DFT results

At the rev-vdW-DF2 level, MeCp-precovered Ir(211) (1.6 ligands/nm²) with adsorbed CHOH (1.82 nm² cell) (remark: this method missed its lab check on clean surfaces; the clean surface's cell may differ in width) shows a change in adsorption energy from the clean surface (positive if weaker) of -0.02 eV. According to r²SCAN+rVV10, Pca2₁ Hf₀.₅Zr₀.₅O₂ with 6.25% Sr on cation sites, compensated by vacancies on 3.12% of O sites ((111) film at -2% biaxial strain, one quasi-random Hf15Zr15Sr2O62 cell, uniform polarization reversal with the polar and spacer layers swapping roles) (remark: not checked against measurements) has a switching barrier of 71.1 meV per formula unit, an energy of the reversed state relative to the start, with the dopants left in place of 67.2 meV per formula unit, a spontaneous polarization (half the charge switched along c) of 47.0 μC/cm² and a spontaneous polarization (normal to the film) of 28.0 μC/cm². According to r²SCAN, an O atom (bonded to 1 In and 2 Ga at 1.85 to 2.17 Å) in amorphous ternary oxide containing indium and gallium in a mole ratio of 1 to 1 (defect-free, quenched sample 6) (remark: such values missed their lab check; a learned potential made the glass) has a quadrupole coupling C_Q of ¹⁷O of 3.85 MHz and a field-gradient asymmetry η of 0.42. At the HSE level, interstitial Al in wurtzite AlN (P63mc) (net spin 0 μB at charge +3 and 1 μB at charge +2, in a metastable form at charge +2) (remark: one charge is never the lowest (negative U); one vibration describes it poorly; such barriers missed their lab check, and real ones can be far lower) shows a classical capture barrier from the configuration-coordinate curves (hole capture at charge +2) of 2.36 eV.